Within SevenNet-l3i5 (machine-learned potential), Ba$_{2}$MgZnN in P4/mmm is found to have an energy of formation of -0.31 eV per atom.

Within rSCAN, SrPtGa$_{6}$ in P4/mmm is found to have a volume of 19.5 Å³ per atom.

When UMn2 (MgCu2 type, Fd-3m) is measured, the band gap is 0 eV (metallic, no gap). Within WC, UMn$_{2}$ in Imma is found to have a calculated band gap of 0.00 eV.

YRuPO in P4/nmm (+1% (001) biaxial strain, out-of-plane dimension fixed) was studied in HSE06, where its calculated band gap equals 0.00 eV.

Within HSE06, Sc$_{3}$NiGa$_{3}$Ge$_{2}$ in P-62m is found to have a bulk modulus of 101 GPa.

Within r2SCAN, Nb$_{2}$IrCo in R-3m is found to have a net moment of 0.01 μB per atom.

Ni2GeSi in P21 was studied in MACE-MPA-0 (machine-learned potential) (remark: without LO-TO splitting), where its top optical phonon equals 339 cm⁻¹.

When Ag2MnSnS4 (monoclinic) is measured, the band gap is 2.0 eV. Within r2SCANh, Ag$_{2}$MnSnS$_{4}$ in I-4 is found to have a calculated band gap of 1.58 eV.